First-principles data

Calculations on an In atom (with a share of the trapped electrons; neighbours O at 2.06, 2.21, 2.23, 2.31 and 2.33 Å; nearest metal In at 2.74 Å; 2.71 Å from the defect) at interstitial H (charge -1; as a hydroxyl; nearest metals Zn at 2.6 Å, In at 2.7 Å, In at 2.7 Å, Ga at 3.0 Å and Ga at 3.3 Å) in InGaZnO4 (amorphous, low density, 5.24 g/cm³) with LAK on r2SCAN geometries (remark: such values missed their lab check, which had only other elements; a learned potential made the glass; metals trap two of the electrons, and in HSE06 such forms are almost never as stable as charge +1; includes a lasting rearrangement of the glass) yield a quadrupole coupling C_Q of ¹¹⁵In of 253 MHz and a field-gradient asymmetry η of 0.12.